Simulation summary

compound	space group	theory	electronic DOS in a window of about ±0.4 eV centered on the Fermi energy [states/eV per atom]
Al4 Au8 Y1	P-1	r²SCAN+SOC	0.321